Computed values

Calculations on InF₃ (indium(III) fluoride) (R3̄c) with Boltzmann equation in the hybrid HSE06 (remark: relaxed again to an a axis 6% longer than its try's) yield a wave-like tunneling fraction of κ_L at room temperature from the Boltzmann transport equation with HSE06 of 12.70 %, a highest-to-lowest directional ratio of lattice thermal conductivity κ_l at room temperature obtained by solving the BTE with HSE06 of 1.34, a lowest directional lattice thermal conductivity at room temperature from the Boltzmann transport equation with HSE06 of 2.61 W/(m·K), a mean relative phonon linewidth at room temperature (HSE06) of 4.9 % and a κ_l,avg (HSE06, T = 300 K) of 2.9 W/(m·K).
Calculations on Zn3MnS4 (P3m1) with r2SCAN+rVV10 (remark: without scattering by spins) yield a BTE-calculated LTC along the a axis at room temperature using r2SCAN of 20.82 W/(m·K), a b-axis lattice thermal conductivity at room temperature from the Boltzmann transport equation with r2SCAN of 20.82 W/(m·K), a κ_ph ∥ c (300 K, BTE, r2SCAN) of 16.64 W/(m·K), a Tr(κ_L)/3 of the isotopically pure material at room temperature (BTE, r2SCAN functional) of 20.44 W/(m·K) and a r2SCAN-BTE phonon thermal conductivity at room temperature, maximised over all directions of 20.82 W/(m·K).
Calculations on the (100) surface of Y3Sc2Al3O12 (Ia-3d) with r2SCAN (remark: may be polar) yield a surface energy per unit area of 1.95 J/m^2.
Calculations on Zr3SiO8 (I-42m) with LDA yield a modulus of rigidity of 53 GPa and a modulus of elasticity of 147 GPa.
With r2SCAN, we obtain for AgZn₂AlTe₄ (I4̄2m) a mean atomic volume of 29.6 Å3/atom.
With r2SCAN, we obtain for Ta3Mo5 (P4/mmm) an E_f of -0.20 eV atom⁻¹.
Calculations on the (0001) Nb₂AlB₆ surface (P6/mmm) with r2SCAN+rVV10 yield a surface energy per unit area of 1.60 J/m^2.
Calculations on Fe₅Pd₇ (P4/mmm) with r2SCAN yield a crystal density of 10.17 g/cc, a decomposition energy (negative if stable) of 10 meV per atom, an E_coh per atom of 4.47 eV atom⁻¹ and a total DOS at the Fermi energy of 0.62 per eV per atom.